Simulation summary

Task: estimate the RPBE//rev-vdW-DF2 result for the reaction Rh(cod)(Cp)* + O* → Rh(cyclo[CCHCHCHCH])(cod)* + OH* on Rh(100) (cod: 1,5-cyclooctadiene) (remark: this method puts whole depositions too far uphill; an adsorbate's ring lies on the surface, and has nearly left its metal).
Answer: reaction energy with each species adsorbed separately -1.23 eV

Q: What does RPBE//rev-vdW-DF2 give for the reaction Ni(Cp)* + H* → Ni* + CpH* on Ni/Si-terminated NiSi(010) (axes b < a < c) (remark: this method puts whole depositions too far uphill)?
A: The reaction energy with each species adsorbed separately is -0.25 eV.

Task: estimate the optB88-vdW//rev-vdW-DF2 result for the decomposition CH3CCHCCH2* → CH2CCH* + CH3C* on θ-CuAl2(101) with Al/Cu termination (remark: not checked against measurements).
Answer: reaction energy with each species adsorbed separately 0.72 eV

Q: What does r2SCAN+rVV10 give for the reaction Br* + H* → HBr (ligand's removal by adsorbed hydrogen; following HBr → Br* + H*) on bare Pt(111) surface (A = 1.07 nm² per surface cell) (remark: not checked against measurements; its electronic state is in doubt)?
A: The ΔE to the non-interacting products (reaction energy) is 1.81 eV.

Q: What does RPBE//rev-vdW-DF2 give for the reaction ZrF4* + AlH3* → AlH3F* + ZrF3* on Al-terminated D023-ZrAl3(110) (remark: this method puts whole depositions too far uphill)?
A: The reaction energy with each species adsorbed separately is 0.82 eV.

Task: estimate the HSE06-D3(BJ)//r2SCAN+rVV10 result for the ligand transfer F* + TiCl4 → Cl* + TiFCl3, which hands Cl to a top Al atom (originally bonded to 3 O and 3 F; already with 1 Cl in place of as many F) on fluorinated α-Al2O3(0001), with 15.3 F per nm² (1.37 nm² cell) (remark: not checked against measurements; a surface atom is also pulled from its site).
Answer: final-state energy before desorption, relative to the separated reactants 1.50 eV

Q: What does r2SCAN+rVV10//rev-vdW-DF2 give for the reaction CCHCHCHCHC* → 2 CHCHC* on Si/Ti-terminated C54-TiSi2(131) (axes a < b < c) (remark: not checked against measurements)?
A: The reaction energy with each species adsorbed separately is -0.32 eV.

Q: What does rev-vdW-DF2 give for the reaction cyclo[C(CH2CH3)CH2CH2CH2CH]* → cyclo[C(CH2CH3)CH2CH2CHCH]* + H* on Co/Si-terminated CoSi2(110) (remark: not checked against measurements)?
A: The reaction energy with each species adsorbed separately is 0.36 eV.

Task: estimate the r2SCAN+rVV10//rev-vdW-DF2 result for Cl transfer to the surface (SiHCl3* → SiHCl2* + Cl*) on the Si-terminated NbSi2(10-12) slab with a preadsorbed F layer of 16.3 atoms nm⁻² (in-plane cell area 1.53 nm²) (remark: not checked against measurements; the surface itself rearranges; the layer rearranges into a higher form than its reference, and a lower one may exist; an adsorbed state may be short-lived; the layer has a lower arrangement that the search missed; may include a further rebuilding of the surface).
Answer: reaction energy with each species adsorbed separately 1.75 eV

Task: estimate the RPBE//rev-vdW-DF2 result for the reaction Mo((CH3)3CN)2(CH3NCH2)(N(CH3)2)* → Mo((CH3)3CN)2(N(CH3)2)* + CH3NCH2* on Si-terminated Mo5Si3(110) (remark: this method puts whole depositions too far uphill).
Answer: reaction energy with each species adsorbed separately -1.84 eV

Q: What does RPBE//r2SCAN+rVV10 give for the reaction Ga-O-H* + Zr(NMe2)4 → Ga-O-Zr(NMe2)3* + HNMe2 (next cycle's ligand exchange; following O-H* + GaMe3 → O-GaMe2* + CH4 and then O-GaMe2* + H2O → O-GaMe(OH)* + CH4 and then O-GaMe(OH)* + H2O → O-Ga(OH)2* + CH4; the grafted Ga is bonded to one O and one OH of the surface) on α-cristobalite SiO2(101) with 4.9 single silanols per nm² (1.63 nm² cell) (remark: not checked against measurements; other bonds change too; the starting surface has a lower form)?
A: The reaction energy after byproduct desorption, relative to the separated reactants is -0.39 eV, the reaction energy ΔE from non-interacting reactants to adsorbed products, desorption not included is -1.20 eV and the ΔE for desorption of the volatile product is 0.82 eV.

Task: estimate the HSE06-D3(BJ)//r2SCAN+rVV10 result for the reaction O-H* + O-La(C5H5)2* → (O)2La(C5H5)* + CpH (later ligand exchange; following O-H* + LaCp3 → O-La(C5H5)2* + CpH; the grafted La is bonded to one O and two OH of the surface) on hydroxylated hexagonal La2O3(0001) (10.0 OH nm⁻²) (A = 1.20 nm² per surface cell) (remark: not checked against measurements).
Answer: ΔE to the non-interacting products (reaction energy) 1.89 eV, energy change of reaction to the separated products at the most favorable site identified 1.74 eV, energy of reaction to the adsorbed products (desorption not included) 1.08 eV and energy cost of desorbing the gaseous product from the surface 0.81 eV

Task: estimate the r2SCAN+rVV10//rev-vdW-DF2 result for the reaction Ir(EtCp)(chd)* + O* → Ir(chd)* + cyclo[C(CH2CH3)(O)CHCHCHCH]* on Ir(211) (chd: 1,3-cyclohexadiene) (remark: this method puts whole depositions too far uphill; an adsorbate's ring lies on the surface, and has nearly left its metal).
Answer: reaction energy with each species adsorbed separately -0.48 eV

Q: What does RPBE//rev-vdW-DF2 give for the splitting of adsorbed C2 into 2 adsorbed carbon atoms on the aluminum-terminated (100) face of NiAl (remark: not checked against measurements)?
A: The reaction energy with each species adsorbed separately is -1.07 eV.

Task: estimate the RPBE//rev-vdW-DF2 result for the reaction CH4* → CH3* + H* on Co/Si-terminated CoSi(100) precovered with 6.8 CH3 per nm² (in-plane cell area 1.17 nm²) (remark: not checked against measurements; the layer rearranges into a higher form than its reference, and a lower one may exist).
Answer: reaction energy with each species adsorbed separately 1.27 eV

Q: What does RPBE//rev-vdW-DF2 give for the reaction CH3CHCH2* → CH2CHCH2* + H* on Al/Co-terminated CoAl(110) precovered with 6.6 AlCl per nm² (0.91 nm² cell) (remark: not checked against measurements; an adsorbed state may be short-lived)?
A: The reaction energy with each species adsorbed separately is 0.27 eV.